Simulation summary

| Formula | Symmetry | Functional | Volume [Å³/atom] |
|---|---|---|---|
| trigonal Mg$_{3}$S$_{2}$Se | P31m | PET-OMat-S (machine-learned potential) | 24.3 |